We ran DFT-r2SCAN on the Ge–vacancy pair moving on the Si sublattice in 4H-carborundum (path: the lowest for long-range travel, charge 0) (remark: a rival form or path lies close; the pair may not be bound; the supercell may bias an open shell's anisotropy; not checked against measurements) and found that its slope of the migration barrier with tensile biaxial strain in the (001) plane is -222 meV/%, its slope of the migration barrier with tensile strain under uniaxial stress along [100] (minimum over orientations) is -145 meV/% and its slope of the migration barrier with tensile strain under uniaxial stress along [100] (maximum over orientations) is 4 meV/%. When Crᵢ diffusion in wurtzite gallium mononitride (#186) (path: the lowest for long-range travel within one plane, charge +3) is calculated with DFT-r2SCAN (remark: the supercell may bias an open shell's anisotropy; not checked against measurements), the slope of the migration barrier with tensile biaxial strain in the (001) plane is -50 meV/%, the slope of the migration barrier with tensile strain under uniaxial stress along [100] (minimum over orientations) is -45 meV/% and the slope of the migration barrier with tensile strain under uniaxial stress along [100] (maximum over orientations) is 20 meV/%. When Mnᵢ diffusion in m-hafnium(IV) oxide (path: the lowest for long-range travel within one plane, charge +3) is calculated with DFT-r2SCAN (remark: a rival form or path lies close; the supercell may bias an open shell's anisotropy; not checked against measurements), the slope of the migration barrier with tensile biaxial strain in the (001) plane is -16 meV/% and the slope of the migration barrier with tensile strain under uniaxial stress along [100] is -82 meV/%.